Computed values

r²SCAN gives P2Ru2Y (space group #139) (+2.25% shear, axes [100] and [001]) (remark: without LO-TO splitting) a top optical phonon of 415 cm⁻¹.
mBEEF gives Bi4CaMg5 (space group #164) (remark: doubtful: the gap is so narrow that the bands may be inverted) a mean electron mass of 0.23 electron masses.